Task: estimate the r2SCAN-L result for In4P3Sb (#160).
Answer: computed band gap 0.00 eV

Q: What does HSE06 give for CdCrF6 (#148) (keeping the ZnCrF6 lattice)?
A: The computed band gap is 3.16 eV.

Q: What does PBEsol give for Cs3NbO2S2 (#44)?
A: The computed band gap is 3.03 eV.

Task: estimate the r2SCAN result for PbSi3C3Sn (#6).
Answer: density 5.772 g/cm³, mean distance to the nearest neighbour 1.987 Å, lattice constant a 6.178 Å and lattice constant b 3.217 Å